Calculated properties

fluorinated m-HfO2(-111), F areal density 18.3 × 10¹⁴ cm⁻², reaction Hf* + 4 F* + 3 Htfac(g) → Hf vacancy + HfF(tfac)3(g) + 3 HF(g) (tfac = trifluoroacetylacetonate) at a top Hf atom (originally bonded to 6 F; already out on the surface, 6.3 Å from its lattice site), rebuilt surface geometry, in-plane cell area 1.31 nm² / r2SCAN+rVV10 (remark: this method missed its lab check on which materials etch; the surface has many rebuilt forms, and lower ones may exist; the surface is metastable, as it has a lower form) / overall reaction energy per atom removed: 2.12 eV